r2SCAN+U run on Sn8W8O33 [P1] finished: V/N = 13.6 A^3/atom
r2SCAN run on Os1 Ti2 [No. 164] finished: magnetic moment = 0.00 Bohr magnetons per atom
HSE06 run on schuetteite (mercuric subsulfate) [No. 144] finished: computed E_gap = 2.06 eV
r2SCAN run on Al2 Be3 O8 Sr2 [No. 31] finished: magnetic moment = 0.00 Bohr magnetons per atom